First-principles data

Formula & Symmetry & Case & Method & Result \\
\hline
Hf5MoN6 & C2/m, #12 & silver dissolved at low concentration & r2SCAN meta-GGA & solution energy of Ag 1.05 eV; enthalpy of solution of Ag at saturation 1.05 eV; change in crystal volume on incorporating a single silver impurity 3.3 Å3 \\
CoGa2 & P4/mmm & dilute Ag solute & r2SCAN meta-GGA & solution energy of Ag 0.59 eV; enthalpy of solution of Ag at saturation 0.59 eV; change in crystal volume on incorporating a single silver impurity 4.7 Å3; Ag–vacancy binding energy 0.10 eV \\